Computed values

Within r2SCAN+rVV10, SeTe$_3$ (No. 123) is found to have a Te 5s orbital occupancy per atom of 1.9, an occupied Te 5s band centre relative to E$_F$ of -11.67 eV, a Te 5p orbital occupancy per atom of 3.9, an occupied Te 5p band centre relative to E$_F$ of -3.52 eV, a Se 4p orbital occupancy per atom of 4.2 and an occupied Se 4p band centre relative to E$_F$ of -3.41 eV.

Within r²SCAN, O$_5$Pb$_2$W (No. 12) is found to have a Pb 6s orbital occupancy per atom of 1.8, an occupied Pb 6s band centre relative to the VBM of -5.34 eV, a Pb 6p orbital occupancy per atom of 0.9, an occupied Pb 6p band centre relative to the VBM of -2.76 eV, a W 5d orbital occupancy per atom of 3.2 and an occupied W 5d band centre relative to the VBM of -4.33 eV.

CoCrO$_8$P$_2$ (No. 11) was studied in r2SCAN+U, where its O 2p orbital occupancy per atom equals 5.0 and its occupied O 2p band centre relative to the VBM equals -3.72 eV.

Within r2SCAN+rVV10, Nb$_3$SiTe$_6$ (No. 62) is found to have a Nb 4d orbital occupancy per atom of 4.4, an occupied Nb 4d band centre relative to E$_F$ of -2.22 eV, a Si 3p orbital occupancy per atom of 2.7, a Te 5s orbital occupancy per atom of 1.8, an occupied Te 5s band centre relative to E$_F$ of -11.14 eV and a Te 5p orbital occupancy per atom of 4.1.

Within r2SCAN+rVV10, C$_{14}$H$_{12}$N$_2$O$_4$S (No. 4) is found to have a N 2p orbital occupancy per atom of 2.6, an occupied N 2p band centre relative to the VBM of -5.15 eV, a S 3p orbital occupancy per atom of 1.4 and an occupied S 3p band centre relative to the VBM of -6.72 eV.

Within r²SCAN, Zr3IrPd2 (Cmmm) is found to have a Zr 4d orbital occupancy per atom of 3.0, an occupied Zr 4d band centre relative to E$_F$ of -2.62 eV, an Ir 5d orbital occupancy per atom of 7.9, an occupied Ir 5d band centre relative to E$_F$ of -3.59 eV, a Pd 4d orbital occupancy per atom of 9.2 and an occupied Pd 4d band centre relative to E$_F$ of -3.65 eV.

BiO$_6$Rb$_3$Sb$_2$ (No. 164) was studied in r²SCAN, where its Rb 4p orbital occupancy per atom equals 6.0, its occupied Rb 4p band centre relative to the VBM equals -10.48 eV, its Bi 6s orbital occupancy per atom equals 1.8, its occupied Bi 6s band centre relative to the VBM equals -8.64 eV, its Bi 6p orbital occupancy per atom equals 1.2 and its occupied Bi 6p band centre relative to the VBM equals -4.72 eV.

Within r²SCAN, Ca$_2$NaNb$_4$O$_{13}$Rb (No. 123) is found to have a Rb 4p orbital occupancy per atom of 6.0, an occupied Rb 4p band centre relative to the VBM of -9.26 eV, a Nb 4d orbital occupancy per atom of 2.5, an occupied Nb 4d band centre relative to the VBM of -3.84 eV, an O 2p orbital occupancy per atom of 5.0 and an occupied O 2p band centre relative to the VBM of -2.36 eV.

Within r²SCAN, NbNi$_4$Zn (No. 216) is found to have a Nb 4d orbital occupancy per atom of 4.5, an occupied Nb 4d band centre relative to E$_F$ of -3.16 eV, a Ni 3d orbital occupancy per atom of 8.9, an occupied Ni 3d band centre relative to E$_F$ of -2.39 eV, a Zn 3d orbital occupancy per atom of 9.9 and an occupied Zn 3d band centre relative to E$_F$ of -7.61 eV.

SrLaNiRuO6 (Pc) was studied in r2SCAN+U, where its Ru 4d orbital occupancy per atom equals 5.6, its occupied Ru 4d band centre relative to the VBM equals -4.11 eV, its O 2p orbital occupancy per atom equals 5.0 and its occupied O 2p band centre relative to the VBM equals -2.75 eV.

Within r2SCAN+rVV10, Fr2ThBr6 (Fm-3m) is found to have a Th 6d orbital occupancy per atom of 2.2, a Th 5f orbital occupancy per atom of 0.6, an occupied Th 5f band centre relative to the VBM of -0.63 eV, a Br 4p orbital occupancy per atom of 5.4 and an occupied Br 4p band centre relative to the VBM of -1.01 eV.

Within r²SCAN, Al$_3$Cu$_2$La$_2$ (No. 12) is found to have an Al 3p orbital occupancy per atom of 2.3 and an occupied Al 3p band centre relative to E$_F$ of -2.80 eV.